Q: What does HISS give for interstitial carbon close to the interface of nitridated SiO2 on the polar faces of 4H-SiC (1.8 Å into the amorphous SiO2 from interface 1, the Si face, (0001), of 4H-SiC against nitrided SiO2, bonded to 1 C + 1 H at charge +2, bonded to 1 C + 2 Si at charge -2) (remark: one site in one model; a metastable level in HSE06; the defect moves or rebonds away from this site; the same calculation in HSE06 missed its lab check)?
A: The transition level above valence band of 4H-SiC (+1/0) is 0.75 eV.